Simulation summary

[DFT-HSE06] Na2PtS2 (Immm, orthorhombic), uniaxially strained by -0.8% along [010]: lattice parameter along the a axis = 3.524 angstrom, unit-cell parameter b = 6.657 angstrom, lattice parameter c = 8.496 angstrom, mass per unit volume = 5.085 g cm⁻³, average distance from each atom to its closest neighbor = 2.603 angstrom, smallest first-neighbour distance of platinum = 2.347 angstrom
[DFT-r2SCAN] CdMnSn (P4/nmm, tetragonal) (remark: not the ground state): magnetization M = 0.00 μ_B/atom
[HSE03] W2RuPt (P4/mmm, tetragonal): mean atomic volume = 14.8 Å^3/atom
[MVS] MnRuBr6 (C2/m, monoclinic), -2.4% equibiaxial strain in (010): calculated E_gap = 0.00 eV